1. N2H4* → 2 NH2* on Cp-precovered Mo(110) (2.3 Cp/nm²), A = 1.75 nm²: rev-vdW-DF2 (remark: this method missed its lab check on clean surfaces' barriers; any barrier to entering the layer is left out) ETS relative to the gas-phase reactant -1.06 eV
2. SiCl3CH3(a) → SiCl2CH3(a) + Cl(a) on the Ru(0001) facet: RPBE//rev-vdW-DF2 ETS relative to the gas-phase reactant 1.06 eV
3. reaction Co(iPr-amd)2* → Co(iPr-amd)* + iPr-amd* on Al/Co-terminated CoAl(110), iPr-amd: N,N'-diisopropylacetamidinate: rev-vdW-DF2 (remark: this method missed its lab check; the saddle has no imaginary mode on a rigid slab; the program warned about an electronic state; DFT didn't follow the whole path) ETS relative to the gas-phase reactant -2.13 eV
4. reaction AlH2(Me-amd)* → AlH(Me-amd)* + H* on Ir(111), Me-amd: N,N'-dimethylacetamidinate: rev-vdW-DF2 (remark: this method missed its lab check) ETS relative to the gas-phase reactant -4.06 eV